Calculations on orthorhombic Cu2BSe3 (Cmc21) with r2SCAN meta-GGA yield a real part of the dielectric function at 633 nm of 3.1 and an ε_2 at 633 nm of 0.75.